DFT results

Vacancy-mediated migration of Pd in MoC (space group P-6m2) (replacing carbon, with a carbon-site vacancy as its partner) was studied in PBEsol on r2SCAN geometries (remark: not checked against measurements; the host rearranges differently round the pair and the lone vacancy), where its solute-vacancy binding energy (positive if they attract) equals 0.74 eV. Be migration by the vacancy mechanism in NbN (space group P-6m2) (on Nb's site, paired with a vacancy of Nb) was studied in RPBE on r2SCAN geometries (remark: not checked against measurements), where its solute-vacancy binding energy (positive if they attract) equals 1.24 eV. Within PBEsol on r2SCAN geometries, vacancy-mediated migration of Cr in TiSi2 (space group Cmcm) (on the Ti site, paired with a V_Ti, axes a < c < b) (remark: not checked against measurements) is found to have a solute-vacancy binding energy (positive if they attract) of 0.16 eV. Vacancy-mediated migration of Cd in TaN (space group P-6m2) (replacing tantalum, with a tantalum-site vacancy as its partner) was studied in optB86b-vdW on r2SCAN geometries (remark: not checked against measurements), where its solute-vacancy binding energy (positive if they attract) equals 0.74 eV. Within RPBE on r2SCAN geometries, vacancy-mediated migration of In in MoP (space group P-6m2) (replacing phosphorus, with a phosphorus-site vacancy as its partner) (remark: not checked against measurements) is found to have a solute-vacancy binding energy (positive if they attract) of 0.07 eV. Nb migration by the vacancy mechanism in Ti2CN (space group I41/amd) (an ordered alloy, on Ti's site, paired with a vacancy of Ti) was studied in optB86b-vdW on r2SCAN geometries (remark: not checked against measurements), where its solute-vacancy binding energy (positive if they attract) equals 0.21 eV. In migration by the vacancy mechanism in MoN (space group Pnma) (on Mo's site, paired with a vacancy of Mo, axes b < c < a) was studied in optB86b-vdW on r2SCAN geometries (remark: not checked against measurements; the perfect host can distort, which makes this less sure; a structure wasn't relaxed in its final electronic state), where its solute-vacancy binding energy (positive if they attract) equals 0.86 eV. Within RPBE on r2SCAN geometries, vacancy-mediated migration of Be in NiAl (space group Pm-3m) (replacing aluminum, with an aluminum-site vacancy as its partner) (remark: not checked against measurements; in the lowest pair an atom of Ni has filled the Al vacancy and left its own site empty) is found to have a solute-vacancy binding energy (positive if they attract) of 0.01 eV. Within PBEsol on r2SCAN geometries, vacancy-mediated migration of Ti in RhAl (space group Pm-3m) (replacing rhodium, with a rhodium-site vacancy as its partner) (remark: not checked against measurements) is found to have a solute-vacancy binding energy (positive if they attract) of 0.17 eV. Within optB86b-vdW on r2SCAN geometries, Sc migration by the vacancy mechanism in Ni2Al3 (space group P-3m1) (starting from Sc on Ni's site and a vacancy of Ni, whose lowest pair has Sc moved to Al's site) (remark: not checked against measurements; may not be converged with the cell's size; the host rearranges differently round the pair and the lone vacancy) is found to have a solute-vacancy binding energy (positive if they attract) of 1.45 eV. Within optB86b-vdW on r2SCAN geometries, vacancy-mediated migration of Nb in Ni2Si (space group Pnma) (substitutional on the Ni site, paired with a Ni vacancy, b < a < c setting) (remark: not checked against measurements) is found to have a solute-vacancy binding energy (positive if they attract) of 0.23 eV. Vacancy-mediated migration of Zr in Ta2N (space group P-31m) (replacing tantalum, with a tantalum-site vacancy as its partner) was studied in optB86b-vdW on r2SCAN geometries (remark: not checked against measurements), where its solute-vacancy binding energy (positive if they attract) equals 0.04 eV.